| compound | symmetry | theory | bulk modulus [GPa] |
|---|---|---|---|
| CuBSSe | No. 9 | r2SCAN | 109 |
| PdZn5 | P-62m | PBEsol | 120 |
| ScAuZnIn | No. 216 | PBEsol | 102 |
| AlGa3N4 | No. 215 | r2SCAN | 198 |